Simulation summary

monoclinic CuTi2O2(PO4)2 [P2_1/c, no. 14]; r2SCAN shifted to the HSE06 gap; zero-frequency electronic refractive index 1.84; high-frequency dielectric constant 3.40; index of refraction at 589 nm 1.88; optical birefringence (λ → ∞) 0.143; Δn(589 nm) 0.157; Abbe number Vd 37
tetragonal ZrFeIr4Zn2 [P4/mmm, no. 123]; r²SCAN; imaginary part of the interband dielectric function at 0.5 eV 22; imaginary part of the interband dielectric function at 0.75 eV 17; imaginary part of the interband dielectric function at 1 eV 19; imaginary part of the interband dielectric function at 1.25 eV 25; imaginary part of the interband dielectric function at 1.5 eV 32; imaginary part of the interband dielectric function at 2 eV 25
HoRh2Ge2 [I4/mmm]; r²SCAN; imaginary part of the interband dielectric function at 0.5 eV 47; imaginary part of the interband dielectric function at 0.75 eV 39; imaginary part of the interband dielectric function at 1 eV 31; imaginary part of the interband dielectric function at 1.25 eV 23; imaginary part of the interband dielectric function at 1.5 eV 20; imaginary part of the interband dielectric function at 2 eV 16
tetragonal Ti8Bi [I4/mmm, no. 139]; r²SCAN; formation energy -0.1 eV atom⁻¹
monoclinic MnRh2Pt3 [C2/c, no. 15]; r²SCAN; electronic DOS at the Fermi energy 1.05 per eV per atom
tetragonal Ni9InGa2 [P4/mmm, no. 123]; r²SCAN; absolute value of the nuclear quadrupole coupling constant of gallium 0.375 MHz; highest NQR transition frequency for Ga 0.188 MHz
monoclinic C6H6BrN5 [P2_1, no. 4]; r2SCAN+rVV10 shifted to the HSE06 gap; zero-frequency electronic refractive index 1.82; high-frequency dielectric constant 3.31; index of refraction at 589 nm 1.88; optical birefringence (λ → ∞) 0.308; Δn(589 nm) 0.346; Abbe number Vd 17
Sc2FeGe2 [Pbam]; r²SCAN; volume per atom 17 Å^3/atom
orthorhombic Ti2Zn5Ge [Pbam, no. 55]; r²SCAN; formation energy -0.3 eV atom⁻¹
orthorhombic Mg2MnRhAs2 [Ibam, no. 72]; r²SCAN (remark: metallic, and in good metals electrons carry most of the heat); ratio of bulk to shear moduli (K/G) 2.16; speed of longitudinal sound waves 5.01 km/s; S-wave velocity VS 2.68 km/s; mean sound velocity vm 2.99 km/s; Debye temperature (ΘD) 346 K; κL,min 0.87 W/m·K
orthorhombic bismuth telluride (Bi2Te3) [Fmm2, no. 42]; r²SCAN; r²SCAN bandgap excluding SOC 0.67 eV; vs lab value: Bi2Te3 (R-3m): band gap 0.14 eV (298 K, indirect)
tetragonal La5InS8 [I-4, no. 82]; r²SCAN; energy above the convex hull 38 meV/atom; crystal binding energy relative to isolated atoms 5.52 eV atom⁻¹; ρ 5.16 g/cc
monoclinic Cu2AlSeS2 [Cc, no. 9]; r²SCAN; electronic DOS at the Fermi energy 0.55 per eV per atom
orthorhombic Cs2ZrSe3 [Cmcm, no. 63]; r2SCAN+rVV10 shifted to the HSE06 gap; calculated optical absorption onset relative to Eg 0.01 eV; optical absorption edge at 10 μm⁻¹ (direct transitions only) 2.28 eV; α at 589 nm (direct transitions only) 0.00 per μm; η_max of an ideal 0.5 μm thick solar cell (direct transitions only) 19.3 %
hexagonal ZrPdAs [P-62m, no. 189]; r²SCAN; bare plasma frequency ωpl 2.59 eV; rms band velocity at the Fermi level 2.52 ×10⁵ m/s; resistivity–mean free path product (ρλ) 20.9 ×10⁻¹⁶ Ω m²; minimum plasma energy ħω_p 2.13 eV; highest plasma frequency ωp in any direction 3.32 eV; ρ × λ (best axis) 15.0 ×10⁻¹⁶ Ω m²
monoclinic CdBr2·2H2O [C2/m, no. 12]; r2SCAN+rVV10 shifted to the HSE06 gap; zero-frequency electronic refractive index 1.75; high-frequency dielectric constant 3.05; index of refraction at 589 nm 1.78; optical birefringence (λ → ∞) 0.130; Δn(589 nm) 0.143; Abbe number Vd 34